Simulation summary

| Crystal | Space group | System | Theory | Remark | Result |
|---|---|---|---|---|---|
| Sc2V3O8 | C2/m | (100) surface, 14.9 Å film | r2SCAN+rVV10 | - | largest spin moment on one atom 1.482 μB |
| barium cobaltite (100) surface | Cmcm, No. 63 | slab thickness = 8.5 Å | DFT-PBEsol | doubtful: the cells may be in different spin or electronic states, so their differences needn't come from the stated change | largest spin moment on one atom 1.643 μB |
| CoPt2Ni3 (10-10) surface | P-3m1, No. 164 | slab thickness = 4.6 Å | HSE12s | doubtful: the run may have ended in a false, metastable or unconverged electronic or spin state | largest spin moment on one atom 2.590 μB |
| TiVO4 | - | (110) film, about 14 Å thick ({112} on the underlying tetragonal axes) | DFT-r2SCAN | - | largest spin moment on one atom 1.244 μB |
| Mg4ZnNi3O8 | P-6m2, No. 187 | - | HISS | - | largest spin moment on one atom 1.760 μB |
| RbKMnF6 (110) surface | F-43m, No. 216 | slab thickness = 8.8 Å | DFT-PBEsol | - | largest spin moment on one atom 2.485 μB |
| double perovskite Sr2CoNbO6 | Fm-3m, No. 225 | point defect La_Sr, on 1 of 8 sublattice sites | r2SCAN+rVV10 | - | largest spin moment on one atom 2.989 μB |
| Sn2Nb2O7 | C2/m, No. 12 | point defect Ga_Sn, dopant: Ga, 25% | AK13 | doubtful: differences from other cells or methods may come from unequal k-meshes, smearings or other settings | largest spin moment on one atom 0.498 μB |
| K2CuNiF6 | I4/mmm, No. 139 | point defect Ba_K, on 1 of 6 sublattice sites | DFT-r2SCAN | - | largest spin moment on one atom 1.739 μB |
| Cs2NaMnH6 | P-3m1, No. 164 | - | PBEsol+SOC | - | largest spin moment on one atom 2.079 μB; largest orbital moment on one atom, in size 0.013 μB |
| Hf3ZrS6Se2 | P3m1, No. 156 | point defect v_S⁰ (site 3 of 6), cell size N_atoms = 48 | TASK | - | largest spin moment on one atom 0.340 μB |
| Rb2RhF6 | P-3m1 | (11-20) surface, 11.8 Å film | DFT-HSE06 | - | largest spin moment on one atom 0.702 μB |
| Mn4CoNiAl2 | P-4m2, No. 115 | - | DFT-HSE06 | doubtful | largest spin moment on one atom 3.856 μB |
| HfNb2Cr2N5 | R3m, No. 160 | - | OFR2 | - | largest spin moment on one atom 2.585 μB |
| VP2O7 | P1, No. 1 | - | DFT-PBEsol | doubtful: it relaxed to a cell whose proportions differ from the given one's by over 8% | largest spin moment on one atom 0.725 μB |
| YVO3 | Pnma | (001) surface, 10.4 Å film | HSE12s | - | largest spin moment on one atom 1.659 μB |